First-principles data

compound & space group & system & method & result \\
\hline
Ni$_6$CuGa & P4/mmm & double counting: fixed, bands: pbesol, kelvin: 600 & PBEsol+DMFT at 600 K with a fixed double counting, paramagnetic & paramagnet's gap by DMFT 0.0 eV; mass enhancement by DMFT 1.78; electronic heat capacity coefficient γ by DMFT, per formula unit 58.3 mJ/(mol K²); paramagnet's largest lasting local moment along one axis by DMFT 0.24 μB; largest instantaneous local moment along one axis by DMFT 1.02 μB \\
NbMn2 & P63/mmc & double counting: fixed, bands: pbesol, kelvin: 600 & PBEsol+DMFT at 600 K with a fixed double counting, paramagnetic & paramagnet's gap by DMFT 0.0 eV; mass enhancement by DMFT 1.49; electronic heat capacity coefficient γ by DMFT, per formula unit 17.2 mJ/(mol K²); paramagnet's largest lasting local moment along one axis by DMFT 0.62 μB; largest instantaneous local moment along one axis by DMFT 2.10 μB \\
Ca$_5$Cu$_4$S$_7$ & P-3m1 & - & DFT-r2SCAN & formation energy -1.6 eV per atom \\
NdPd3H4 & Fm-3m & - & r2SCAN+rVV10 & volume 11 Å³ per atom \\